First-principles data

According to r²SCAN, a film, in (010) orientation, of intermetallic W5Ag (about 14 Å thick ({100} on the underlying cubic axes)) has a WF of 4.38 eV.

According to PBEsol, the tetragonal intermetallic Hf4MoPd3 (110) surface (P4/mmm) (9.2 Å film) has a WF of 4.11 eV.

According to LDA, a film, in (0001) orientation, of intermetallic Fe7Ni2 (about 7 Å thick ({111} on the underlying cubic axes)) has a WF of 4.40 eV.

At the r²SCAN level, the hexagonal intermetallic KTl (10-10) surface (P63/mmc) (13.9 Å film) (remark: doubtful) shows a WF of 2.37 eV.

According to HSE12, the (100) facet of tetragonal yttrium palladium silicide (YPd7Si2) (I4/mmm) (8.0 Å film) has a WF of 4.41 eV.

According to r²SCAN, the (110) facet of cubic francium niobium bromide (Fr2NbBr6) (Fm-3m) (7.6 Å film) has a WF of 4.23 eV.

According to r²SCAN, the tetragonal intermetallic Ca5AuZn4 (110) surface (P4/mmm) (10.2 Å film) has a WF of 2.99 eV.

According to PBEsol, the tetragonal intermetallic WZnAl2 (100) surface (I-4m2) (3.7 Å film) has a WF of 4.08 eV.